ordered Zr0.5Ti0.5SiO4 in P3 was studied in LAK, where its atomic volume equals 19 A^3/atom.
a (0001)-oriented hexagonal Gd2O3 surface (d_slab = 5.8 Å) was studied in GGA-PBEsol, where its magnetization M equals 2.8 μ_B/atom.
CSi3 in P-4m2 was studied in GGA-PBE, where its DOS within ~0.4 eV of E_F equals 0.126 states/eV per atom.
Within PBE0, α-quartz GeO2 is found to have a theoretical E_gap of 6.1 eV. When GeO2 (P3121) is measured, the band gap is 6.6 eV (hexagonal, quartz type).
Within r²SCAN, a neutral vacancy on the C sublattice in Ta2CN in P3m1 (36 atoms per supercell, pure elements as reference) is found to have a formation enthalpy of 0.4 eV.
MoRe3S4Te4 in R3m was studied in r²SCAN (remark: doubtful), where its DOS within ~0.4 eV of E_F equals 0.248 states/eV per atom.
A neutral Sn interstitial in SrSnP in P4/nmm (24-atom cell) was studied in r²SCAN, where its DOS within ~0.4 eV of E_F equals 0.198 states/eV per atom.
An isolated sheet of ordered InTe0.5Se0.5 in C2/m (2 ML) was studied in r2SCAN+D3(BJ), where its theoretical lowest direct band-gap energy E_dir equals 1.353 eV.
CsNiCl3 (cesium nickel chloride) in P63/mmc was studied in GGA-PBE, where its a-axis length equals 7.363 Å, its unit-cell parameter c equals 6.013 Å, its D_calc equals 3.505 g/cc, its mean nearest-neighbour (NN) spacing equals 2.673 Å and its mean nearest-neighbour (NN) distance of nickel for a coordination number of 6 equals 2.419 Å. Experimentally, CsNiCl3 (P63/mmc) has a = 7.18, c = 5.93 Å (hexagonal).
The (010) surface of In2AlPSb2 in Cm (4.4 Å film) was studied in HSE, where its ionization potential (IP) equals 5.5 eV.
Within DFT-LDA, Pb2GeSiO8 in C2/m (remark: doubtful: the gap is so narrow that the bands may be inverted) is found to have a directional harmonic mean hole mass ⟨1/m_h*⟩⁻¹ of 1.326 m0.
A substitutional Fe impurity at the Ni site in PtNiTe2 (platinum nickel telluride) in R3m (14.3% Fe doping, +1% biaxial strain in the (0001) plane) was studied in rev-vdW-DF2, where its a-axis length equals 3.917 Å, its unit-cell parameter c equals 19.51 Å, its mean distance between the dopant and its 6 nearest neighbours equals 2.576 Å and its ΔV_atom/V_atom equals 0.169 %.
CsLiS (cesium lithium sulfide) in P63/mmc was studied in GGA-PBEsol, where its atomic volume equals 27 A^3/atom.
YGaInN3 (yttrium gallium indium nitride) in Cc was studied in GGA-PBE, where its mean nearest-neighbour (NN) distance of indium for a coordination number of 4 equals 2.191 Å.
Within GGA-PBEsol, a (110)-oriented rock-salt CaSe surface in Fm-3m (d_slab = 4.2 Å) is found to have an ionization potential (IP) of 4.9 eV.
Ag2Ni2Cd3Sn3 in Pm was studied in GGA-PBE, where its DOS within ~0.4 eV of E_F equals 0.375 states/eV per atom.